the gas-phase dissociative ionization e⁻ + Rh(O)H → RhH + O⁺ + 2 e⁻ / CCSD(T)//ωB97X-D3(BJ) (remark: not checked against measurements; some of this molecule's thresholds have a large triples correction) / thermochemical threshold energy at 0 K 17.33 eV
gas-phase ion-pair formation e⁻ + SiMe(NH2)2 → Si(NH2)2⁺ + CH3⁻ + e⁻ / PBE0-D3(BJ)//ωB97X-D3(BJ) (remark: not checked against measurements) / thermochemical threshold energy at 0 K 9.92 eV